Simulation summary

The initial uptake of dichlorobis(cyclopentadienyl)hafnium after the inhibitor acetylacetone (enol) (100 Pa; a layer with a one-molecule gap in each cell wherever it stays) on clean Ru(0001) compared with amorphous HfO2 with an OH density of 6.7 nm⁻² (precursor partial pressure 10 Pa) was studied in transition-state theory on r2SCAN+rVV10 (no better than guessing on published processes) (remark: this method missed its lab check on sticking probabilities; first steps on ideal surfaces, not a film's selectivity; one patch of a glass that a learned potential made; the limits are for a further step that takes 1 s or no time; this approach missed its lab check on selectivity; uptake on HfO2 may be too low; uptake on Ru(0001) is rough), where its lower bound on the base-10 logarithm of the uptake rate on Ru(0001) relative to HfO2 at 150 °C equals 11.1, its lower bound on the base-10 logarithm of the uptake rate on Ru(0001) relative to HfO2 at 250 °C equals 8.8, its lower bound on the base-10 logarithm of the uptake rate on Ru(0001) relative to HfO2 at 350 °C equals 7.2, its upper limit of log10 of the uptake rate on Ru(0001) over that on HfO2 at 150 °C equals 17.0, its upper limit of log10 of the uptake rate on Ru(0001) over that on HfO2 at 250 °C equals 17.4 and its upper limit of log10 of the uptake rate on Ru(0001) over that on HfO2 at 350 °C equals 16.8.